Computed values

According to GGA-PBEsol, GeSiO$_4$ [Cmmm, No. 65] (ε$_{biax}$ = +1.5% in the (001) plane) has a cell length a of 6.153 angstrom, a unit-cell parameter b of 6.221 angstrom, a c-axis length of 2.762 angstrom, a crystal density of 5.173 g/cm3, an average nearest-neighbor distance ⟨d$_{NN}$⟩ of 1.819 angstrom and a minimum first-shell distance around Ge of 1.858 angstrom.

At the r²SCAN level, GeBiSbTe4 [C2/m] (-1% biaxial strain in the (010) plane) shows a cell length a of 26.46 angstrom, a unit-cell parameter b of 4.342 angstrom, a c-axis length of 7.450 angstrom, a crystal density of 7.127 g/cm3, an average nearest-neighbor distance ⟨d$_{NN}$⟩ of 2.994 angstrom and a minimum first-shell distance around Ge of 2.924 angstrom.

At the GGA-PBEsol level, Pb6Sn2Se3Te5 [Amm2] (+1% biaxial strain in the (001) plane) shows a cell length a of 4.487 angstrom, a unit-cell parameter b of 8.971 angstrom, a c-axis length of 25.07 angstrom, a crystal density of 7.753 g/cm3, an average nearest-neighbor distance ⟨d$_{NN}$⟩ of 3.081 angstrom and a minimum first-shell distance around Se of 2.988 angstrom.

At the rev-vdW-DF2 level, Pb$_2$Ga$_2$Te$_5$ [P$\bar{3}$m1, No. 164] shows a cell length a of 4.298 angstrom, a c-axis length of 16.84 angstrom, a crystal density of 7.344 g/cm3, an average nearest-neighbor distance ⟨d$_{NN}$⟩ of 3.011 angstrom, a minimum first-shell distance around Te of 2.838 angstrom and a distance from tellurium to the furthest atom in its first coordination sphere of 3.212 angstrom.

In the lab, unstrained Hf3N2 (ε, R-3m) shows a = 3.206, c = 23.26 Å (X-ray powder diffraction). According to GGA-PBE, η-Hf$_3$N$_2$ [R$\bar{3}$m, No. 166] (+1% uniaxial deformation along [0001]) has a cell length a of 3.211 angstrom, a c-axis length of 23.57 angstrom, a crystal density of 13.34 g/cm3, an average nearest-neighbor distance ⟨d$_{NN}$⟩ of 2.275 angstrom, a minimum first-shell distance around N of 2.262 angstrom and a distance from nitrogen to the furthest atom in its first coordination sphere of 2.295 angstrom.

According to r²SCAN, Hg$_2$PbSnS$_4$ [Cmmm, No. 65] has a cell length a of 8.049 angstrom, a unit-cell parameter b of 11.37 angstrom, a c-axis length of 4.027 angstrom, a crystal density of 7.710 g/cm3 and an average nearest-neighbor distance ⟨d$_{NN}$⟩ of 2.816 angstrom.

At the DFT-LDA level, AlIn$_3$P$_4$ [P$\bar{4}$3m, No. 215] shows a cell length a of 5.729 angstrom, a crystal density of 4.374 g/cm3 and an average nearest-neighbor distance ⟨d$_{NN}$⟩ of 2.429 angstrom.

Experimentally, PbTiO3 (P4mm) at ambient pressure has a density of 7.9 g/cm³ (single crystal). Experimentally, PbTiO3 (tetragonal perovskite, P4mm) at ambient pressure has a = 3.903, c = 4.154 Å (293 K). According to GGA-PBE, tetragonal perovskite PTO (at p = 16 GPa) has a cell length a of 3.859 angstrom, a c-axis length of 3.898 angstrom, a crystal density of 8.671 g/cm3, an average nearest-neighbor distance ⟨d$_{NN}$⟩ of 2.033 angstrom, a minimum first-shell distance around Ti of 1.843 angstrom and a distance from titanium to the furthest atom in its first coordination sphere of 1.843 angstrom.